Computed values

When a full inhibitor layer of butyltrihydroxysilane (bound by Si(nBu)(OH)3 + OH* → SiC4H11O3* + H2O) on amorphous Al2O3 with 7.2 OH per nm² (1.11 nm² cell, 3.6 molecules per nm²) is calculated with ωB97M-V//r2SCAN+rVV10 (remark: r2SCAN+rVV10 missed its lab check on layers' densities and losses; one patch of a glass that a learned potential made; sensitive to the site; the slab has a lower form), the mean ΔE_rxn per molecule is -1.16 eV and the ΔE for re-adding the most weakly bound molecule to the layer is -1.30 eV.

When a full inhibitor layer of (dimethylamino)dimethyl(3,3,3-trifluoropropyl)silane (bound by SiMe2(C2H4CF3)(NMe2) + H* → SiC5H10F3* + C2H7N) on a-SiO2 (4.1 OH/nm²) (1.45 nm² cell, 2.1 molecules per nm²) is calculated with HSE06-D3(BJ)//r2SCAN+rVV10 (remark: r2SCAN+rVV10 missed its lab check on layers' densities and losses; one patch of a glass that a learned potential made; the slab has a lower form), the mean ΔE_rxn per molecule is -1.17 eV and the ΔE for re-adding the most weakly bound molecule to the layer is -1.26 eV.

We ran r2SCAN+rVV10 on a full inhibitor layer of hexafluoroacetylacetone (enol) (bound by Hhfac → C5HO2F6* + ½ H2) on bare Mo(110) (1.54 nm² cell, 2.6 molecules per nm²) (remark: this method missed its lab check on layers' densities and losses) and found that its mean ΔE_rxn per molecule is -3.83 eV and its ΔE for re-adding the most weakly bound molecule to the layer is -2.89 eV.

We ran rev-vdW-DF2//r2SCAN+rVV10 on a full inhibitor layer of trimethoxy(phenyl)silane (bound by SiPh(OMe)3 + H* → SiC8H11O2* + CH4O) on a-HfO2 (6.7 OH/nm²) (1.19 nm² cell, 2.5 molecules per nm²) (remark: r2SCAN+rVV10 missed its lab check on layers' densities and losses; one patch of a glass that a learned potential made; sensitive to the site) and found that its mean ΔE_rxn per molecule is -0.73 eV and its ΔE for re-adding the most weakly bound molecule to the layer is -0.61 eV.